Calculated properties

## orthorhombic lead sulphide (Cmcm), Cl interstitial defect (Cl_i)
r2SCAN+rVV10, against HSE06's band edges results
donor level below the CBM: 0.23 eV
acceptor level position above Ev: 1.38 eV
ionization energy of the deepest defect level, measured from the nearer band edge: 0.23 eV

## LaBiO3 (R3c), interstitial Zn
r2SCAN, against HSE06's band edges results
donor level below the CBM: 2.00 eV
acceptor level position above Ev: 3.00 eV
ionization energy of the deepest defect level, measured from the nearer band edge: 2.00 eV

## monoclinic BeGeAsP (Cc), Rh replacing Ge (Rh_Ge)
r2SCAN, against HSE06's band edges results
donor level below the CBM: 0.87 eV
acceptor level position above Ev: 0.98 eV
ionization energy of the deepest defect level, measured from the nearer band edge: 0.51 eV

## cubic zirconium tungstate (P213), As interstitial defect (As_i)
r2SCAN, against HSE06's band edges results
donor level below the CBM: 1.86 eV
acceptor level position above Ev: 4.35 eV
ionization energy of the deepest defect level, measured from the nearer band edge: 2.02 eV

## orthorhombic Cs2LiNbO4 (Cmc21), H interstitial defect (H_i)
r2SCAN, against HSE06's band edges results
donor level below the CBM: 1.99 eV
ionization energy of the deepest defect level, measured from the nearer band edge: 1.99 eV
acceptor level position above Ev: 3.82 eV
E_f(H_i⁺) at the VBM referenced to H2(g): -1.98 eV

## tetragonal Cd2SnSiP4 (I-4), B replacing Sn (B_Sn)
r2SCAN, against HSE06's band edges results
donor level below the CBM: 1.62 eV
acceptor level position above Ev: 0.34 eV
ionization energy of the deepest defect level, measured from the nearer band edge: 0.34 eV

## Ga2Se5 (C2/m), interstitial C
r2SCAN+rVV10, against HSE06's band edges results
donor level below the CBM: 1.06 eV

## alpha-mercuric sulfide, Ni interstitial defect (Ni_i)
r2SCAN+rVV10, against HSE06's band edges results
donor level below the CBM: 0.82 eV
ionization energy of the deepest defect level, measured from the nearer band edge: 0.82 eV